The band of the Hf-O stretch of OH bonded to Hf (mixed with the motion of the slab's own bonds; the highest in wavenumber of 3 such; one mode per cell) at the reacting site before the step Hf-O-H* + ZnEt2 → Hf-O-ZnEt* + C2H6 (earlier: HfCl4 binds at O-H and loses Cl as HCl, then H2O replaces the grafted group's Cl with OH, releasing HCl (three times)) on alpha-cristobalite SiO₂ (101) surface carrying 4.9 × 10¹⁴ single silanols/cm² (1.6 nm² surface cell) was studied in PBEsol, where its average length of the stretching bonds equals 1.915 angstrom.